Crystal	Space group	Case	Functional	Remark	VBM depth below vacuum [eV]
Ba₂Ti₃Se₈	C2/m	(110)-oriented surface, film thickness 6.6 Å	GGA-PBEsol	-	4.61
CsRbZn₂P₂	P3̄m1	(112̄0)-oriented surface, film thickness 6.1 Å	HISS	-	3.98
Cs₂Ga₃	I4/mmm	(101)-oriented surface, film thickness 5.8 Å	HSE	-	1.60
Rb2CdZn2O4	C2/m	(110) surface, 6.5 Å film	HSE	-	4.76
GaAl₂B₂N₅	Imm2	(010)-oriented surface, film thickness 21.4 Å	sX-LDA	-	4.89
CaPtP	Pmc2₁	(110)-oriented surface, film thickness 3.8 Å	r2SCAN+D3(BJ)	-	2.59
VOF3	-	sheet	GGA-PBEsol	-	9.75
CaMgGe	Pnma	(100)-oriented surface, film thickness 14.8 Å	HSE03+SOC	-	2.17
ZrSi2O6	C2/c	(001) surface, 10.2 Å film	N12-SX	-	7.67
MgCdZnTe₃	Cm	(010)-oriented surface, film thickness 6.7 Å	HISS+SOC	-	5.99
Cd₃Hg₂S₂Te₃	R3m	(112̄0)-oriented surface, film thickness 6.6 Å	r²SCAN	-	5.51
La₂NiTiO₆	R3̄	(112̄0)-oriented surface, film thickness 11.1 Å	HISS	not the ground state	6.99
Pb₅CdS₆	C2/m	(010)-oriented surface, film thickness 12.3 Å	r²SCAN	-	4.77
Y₄N₂Te₃	C2/m	(010)-oriented surface, film thickness 6.1 Å	GGA-PBEsol	-	3.97
cadmium metagermanate perovskite	Pnma	(100)-oriented surface, film thickness 10.6 Å	r2SCAN+D3(BJ)-ATM	-	6.31
KCuH₂	C2/m	(110)-oriented surface, film thickness 4.2 Å	HISS	-	4.42
Pb₂Cd₂SnSe₅	R3̄m	(112̄0)-oriented surface, film thickness 4.2 Å	DFT-LDA	-	5.04
Ba₂OsH₆	Fm3̄m	(111)-oriented surface, film thickness 9.2 Å	HSE	-	3.21
Cu₂HfS₃	P2₁/m	(100)-oriented surface, film thickness 12.1 Å	GGA-PBEsol	-	4.93
Sn₃S₄Se₂	-	neutral sulfur-on-selenium antisite (S_Se) in a sheet, periodic cell with 36 atoms	optB86b-vdW	doubtful	6.51
antifluorite magnesium germanide	Fm3̄m	(110)-oriented surface, film thickness 13.5 Å	GGA-PBEsol	-	3.88
LaPtI	-	sheet	HSE	-	5.31
SrNiF₄	Cmc2₁	(010)-oriented surface, film thickness 21.5 Å	r2SCAN+rVV10	not the ground state	6.07
Gd2O2Te	I4/mmm	(101) surface, 11.2 Å film	HSE	-	2.99
AlSiCN	P3m1	(112̄0)-oriented surface, film thickness 10.8 Å	HSE	-	5.77
K2SCl4Br2	I4/m	(101) surface, 17.0 Å film	MS1	-	6.21
In2Ga2AsSb3	P3m1	(11-20) surface, 8.8 Å film	r2SCAN+D3(BJ)	-	5.01
BiIn₃Se₆	P2₁/m	(010)-oriented surface, film thickness 8.3 Å	HSE	-	6.42
ZrSSe	Pmn21	sheet, 2 layers	r2SCAN+D3(BJ)	-	6.22
HgZn₂SSe₂	Cm	(010)-oriented surface, film thickness 8.0 Å	HSE	-	6.27
Cd₆Se₅Te	P31m	(101̄0)-oriented surface, film thickness 13.1 Å	N12	-	5.42
Ca₃STe₂	P6₃/mmc	(101̄0)-oriented surface, film thickness 11.0 Å	HSE	doubtful: the cells may differ in a second way, such as a distortion that only some of them made, so their differences needn't come from the stated change	4.47